Calculated properties

We ran DFT (LDA) on orthorhombic Ni<sub>6</sub>TaV (Cmmm) and found that its DOS within ~0.2 eV of E<sub>F</sub> is 0.520 states/eV per atom. When hexagonal AsAuCa (P-6m2) (+4.5% uniaxial strain along [1-100]) is calculated with MN12-SX, the DOS within ~0.2 eV of E<sub>F</sub> is 0.145 states/eV per atom. We ran DFT (LDA) on orthorhombic CuNi<sub>2</sub>Pt<sub>2</sub>Ru<sub>3</sub> (Fmmm) (+1% biaxial strain in the (001) plane) and found that its DOS within ~0.2 eV of E<sub>F</sub> is 1.571 states/eV per atom. When ZrGa2 (P6/mmm) is calculated with r²SCAN+SOC, the DOS within ~0.2 eV of E<sub>F</sub> is 0.166 states/eV per atom. We ran SCAN on Co2NiCdN (P4/mmm) (remark: doubtful: the cells may be in different spin or electronic states, so their differences needn't come from the stated change) and found that its DOS within ~0.2 eV of E<sub>F</sub> is 0.253 states/eV per atom, its spin polarisation near the Fermi level is -13.52 % and its maximum local spin moment is 1.423 μB. We ran vdW-DF-cx on cubic AgGeLaSr (F-43m) (remark: doubtful) and found that its DOS within ~0.2 eV of E<sub>F</sub> is 0.455 states/eV per atom and its average electron speed at the Fermi level is 3.362 10⁵ m/s. When orthorhombic AuV<sub>5</sub> (Cmmm) is calculated with DFT (LDA), the DOS within ~0.2 eV of E<sub>F</sub> is 0.970 states/eV per atom. We ran DFT (r2SCAN) on orthorhombic Pt<sub>2</sub>Ta (Cmcm) (+3% shear strain between [001] and [100]) and found that its DOS within ~0.2 eV of E<sub>F</sub> is 0.356 states/eV per atom, its strain energy is 4.367 meV per atom and its τ is 2.963 GPa. When tetragonal GaMnV (I4mm) (-0.75% uniaxial strain along [001]) is calculated with MN15-L, the DOS within ~0.2 eV of E<sub>F</sub> is 0.930 states/eV per atom and the average electron speed at the Fermi level is 2.479 10⁵ m/s. We ran hybrid DFT (HSE06) on triclinic O<sub>2</sub>Sc (P-1) (remark: doubtful: the cell isn't fully relaxed) and found that its DOS within ~0.2 eV of E<sub>F</sub> is 0.104 states/eV per atom. When tetragonal Au<sub>2</sub>InPd (I-4m2) is calculated with BLYP, the DOS within ~0.2 eV of E<sub>F</sub> is 0.393 states/eV per atom. When CoTeI (Pmmn) (+0.8% uniaxial strain along [100]) is calculated with rVV10, the DOS within ~0.2 eV of E<sub>F</sub> is 0.517 states/eV per atom, the strain energy is 0.561 meV per atom and the axial stress under uniaxial loading (tensile positive) is 0.819 GPa. We ran LDA (VWN) on hexagonal TaTi<sub>5</sub> (P-62m) and found that its DOS within ~0.2 eV of E<sub>F</sub> is 1.526 states/eV per atom. We ran DFT (PBEsol) on hexagonal Sc<sub>2</sub>Te (P6<sub>3</sub>mc) and found that its DOS within ~0.2 eV of E<sub>F</sub> is 1.363 states/eV per atom, its polycrystalline shear modulus in the Voigt-Reuss-Hill approximation is 24.27 GPa, its modulus of elasticity (Hill average) is 64.12 GPa, its second-order elastic constant C<sub>11</sub> is 80.07 GPa, its second-order elastic constant C<sub>12</sub> is 46.03 GPa and its second-order elastic constant C<sub>13</sub> is 46.43 GPa. When TaNb3Mo4 (Pmmm) is calculated with DFT (PBEsol), the DOS within ~0.2 eV of E<sub>F</sub> is 0.593 states/eV per atom. We ran hybrid DFT (HSE06) on SmIr2Si2 (I4/mmm) and found that its DOS within ~0.2 eV of E<sub>F</sub> is 0.426 states/eV per atom, its spin polarisation near the Fermi level is 46.94 % and its maximum local spin moment is 5.735 μB. We ran HISS+SOC on trigonal Ag<sub>2</sub>Ge<sub>2</sub>LaSr (P-3m1) and found that its DOS within ~0.2 eV of E<sub>F</sub> is 0.438 states/eV per atom. When triclinic AuHSe (P-1) is calculated with HSEsol, the DOS within ~0.2 eV of E<sub>F</sub> is 0.036 states/eV per atom. We ran hybrid DFT (HSE06) on AgYZn4 (P6/mmm) and found that its DOS within ~0.2 eV of E<sub>F</sub> is 0.316 states/eV per atom. We ran hybrid DFT (HSE06) on trigonal AuBa<sub>2</sub> (P-3m1) and found that its DOS within ~0.2 eV of E<sub>F</sub> is 0.693 states/eV per atom, its average electron speed at the Fermi level is 4.917 10⁵ m/s, its polycrystalline shear modulus in the Voigt-Reuss-Hill approximation is 5.57 GPa, its modulus of elasticity (Hill average) is 14.37 GPa, its second-order elastic constant C<sub>11</sub> is 25.40 GPa and its second-order elastic constant C<sub>12</sub> is 8.37 GPa. When orthorhombic AlFe<sub>2</sub>Zr<sub>2</sub> (Immm) is calculated with DFT (PBEsol), the DOS within ~0.2 eV of E<sub>F</sub> is 0.753 states/eV per atom, the polycrystalline shear modulus in the Voigt-Reuss-Hill approximation is 50.16 GPa, the modulus of elasticity (Hill average) is 135.9 GPa, the Poisson's ratio (Hill) is 0.354, the polycrystalline longitudinal sound velocity is 5.727 km/s and the polycrystalline transverse sound velocity is 2.720 km/s. When Zr2TiRh (P4/mmm) is calculated with GAM, the DOS within ~0.2 eV of E<sub>F</sub> is 1.361 states/eV per atom and the average electron speed at the Fermi level is 2.499 10⁵ m/s. We ran hybrid DFT (HSE06) on cubic Ba<sub>3</sub>GaO (Pm-3m) and found that its DOS within ~0.2 eV of E<sub>F</sub> is 0.800 states/eV per atom. When AuCu I (+1% uniaxial strain along [100]) is calculated with r²SCAN+SOC, the DOS within ~0.2 eV of E<sub>F</sub> is 0.281 states/eV per atom, the average electron speed at the Fermi level is 9.627 10⁵ m/s and the axial stress under uniaxial loading (tensile positive) is 0.906 GPa.